{"formula": "O2* on Cl-precovered Rh(111), 4.0 Cl nm⁻²", "case": "A = 1.01 nm²", "xc": "rev-vdW-DF2", "minimum adsorbate–surface O–Rh distance [Å]": 1.96, "oxygen–oxygen bond length in the adsorbate [Å]": 1.38}